First-principles data

Crystal; Case; Functional; Remark; Result
bare monoclinic HfO2(-111); O atom (bonded to C) of intact adsorbed CO, coverage 0.76 per nm²; r²SCAN ΔSCF on r²SCAN+rVV10 geometries; not checked against measurements; O 1s BE shift, initial-state part (reference: O bonded to C in gas-phase CO) 0.90 eV
clean (111) surface of Cu2O; O atom (bonded to H and C) of intact adsorbed HCOOH, coverage = 0.81/nm2; r²SCAN ΔSCF on r²SCAN+rVV10 geometries; "its lab check passed, but had no case like this; another termination may be more stable; the surface is metastable, as it has a lower form; partly dissociated, with a bond stretched by over 18%; includes a rearrangement of the slab"; O 1s initial-state shift vs. the substrate line 0.20 eV
bare hexagonal La2O3(0001) surface; "surface O atom (bonded to 4 La; 0.8 Å below the adsorbate-free surface's top heavy atom; one of 2 alike) beside reacted NF3 (split into NO (with O from the slab, on La and O) and 3 × F (on La)), coverage = 0.83/nm2"; r²SCAN ΔSCF on r²SCAN+rVV10 geometries; "its lab check passed, but had no case like this; the substrate's O line converged slowly; other products may be lower"; O 1s initial-state shift vs. the substrate line -0.19 eV